Computed values

Task: estimate the AM05 result for SrPd2Si2 [P4/nmm].
Answer: near-Fermi-level density of states (DOS, window half-width ≈ 0.2 eV) 0.457 states/eV per atom

Task: estimate the WC result for Ni2RuTiSi5 [P3m1, no. 156].
Answer: near-Fermi-level density of states (DOS, window half-width ≈ 0.2 eV) 0.304 states/eV per atom

Task: estimate the AM05 result for Rh7Au [Fm-3m, no. 225] (+2.4% uniaxial strain along [110]).
Answer: near-Fermi-level density of states (DOS, window half-width ≈ 0.2 eV) 1.718 states/eV per atom

Q: What does OFR2 give for La5Ag4Sn [P4/mmm]?
A: The near-Fermi-level density of states (DOS, window half-width ≈ 0.2 eV) is 1.040 states/eV per atom.